Computed values

- bare NiSi(010), in the setting Pnma, whose b is the shortest axis, surface Ni atom (bonded to 4 Si, and to C and Co of the adsorbate; 0.1 Å above the adsorbate-free surface's top heavy atom) beside intact adsorbed CoCp(CO)2, coverage 0.89 per nm²: RPBE ΔSCF on r²SCAN+rVV10 geometries (remark: its lab check passed, but had no case like this; the thin slab distorts; the surface is metastable, as it has a lower form; partly dissociated, with a bond stretched by over 18%; its calibration, in a metal, may not carry over) Ni 2p3/2 BE (vs. E_F, one-point calibration to experiment) 853.02 eV
- BN (F-43m), recoiling B atom, bonded to 4 N, 184-atom cell at 0 K, kicked about 3° off [110], 38° from pointing at a bonded neighbour, on a line that passes 0.1 Å from the B atom 2.5 Å ahead, one trajectory after a recoil of 27.1 eV: DFT (r2SCAN) (remark: not checked against measurements) maximum potential energy along the trajectory relative to the perfect crystal 22.25 eV
- Pd2Al3 (P-3m1), rearranged defect that replaces one Al with C: RPBE + defect scattering theory (remark: not checked against measurements; less reliable, as a host atom has left its site) Δρ_0,avg/c in the dilute limit 38.3 μΩ cm per at.%
- V_Ga near the SiO2/GaN interface on the polar faces of GaN, 0.6 Å into the GaN from interface 1, the Ga face, (0001), of GaN against SiO2, at a site bonded to 3 N + 1 O: hybrid DFT (HSE06) (remark: one site in one model; one charge is only metastable; includes a wider rearrangement of the stack; not converged with the cell's size; this method missed its lab check) Fermi level position above the GaN VBM where the stable charge state changes between +4 and +3 -0.22 eV, (+4/+3) charge transition level below the CBM of GaN 3.43 eV, (+4/+3) charge transition level above the VBM of amorphous SiO2 0.82 eV, E_CBM(a-SiO2) − ε(+4/+3) 6.65 eV
- surface obtained from bare rutile GeO2(110) by removing 3.7 O per nm² and incorporating 2 Cl for every O lost, reaction O(surface) + 2 HCl(g) → 2 Cl(surface) + H2O(g), 1.07 nm² cell: r²SCAN+rVV10 (remark: not checked against measurements; sensitive to the slab's thickness) mean energy of reaction for building up this coverage from zero -0.82 eV, avg. reaction energy, initial coverage 2.8 nm⁻², final coverage as stated 0.12 eV
- Ti3SiC2 (P63/mmc), Be migration by the vacancy mechanism, on Si's site, paired with a vacancy of Si: DFT (r2SCAN) q_Bader(Be) at the transition state -0.03 e, Be magnetic moment at the saddle point 0 μ_B, saddle-point relaxation volume 0.2 Å3, nearest beryllium-silicon distance at the transition state 2.26 angstrom, nearest beryllium-titanium distance at the transition state 2.49 angstrom
- Al3Hf (I4/mmm), freestanding [001]-oriented nanowire, 0.77 nm in diameter,, D022 structure, 24 atoms per repeat, as Al18Hf6: DFT (r2SCAN) (remark: partly reconstructed from the ideal cut; magnetic here, unlike the bulk, perhaps spuriously; functionals differ widely on its moments; its moments gain little, and may vanish with more k-points) largest atomic moment, m_max 0.14 μ_B, lowest site magnetic moment (largest moment taken as positive) 0.00 μ_B, sum of local magnetic moments per 24-atom cell 0.52 μ_B
- α-cristobalite SiO2(101) surface with 4.9 single silanol groups per nm², band of the Si-O stretch of O bonded to Hf and Si (mixed with the Hf-O stretch of O bonded to Hf and Si; one mode per cell) at the reacting site before the step O-HfCl3* + H → O-HfCl2* + HCl (earlier: HfCl4 binds at O-H and loses Cl as HCl), 1.6 nm² cell: DFT (PBEsol) (remark: not checked against measurements; rough, from few k-points) IR intensity per cell summed over both in-plane directions 300 km/mol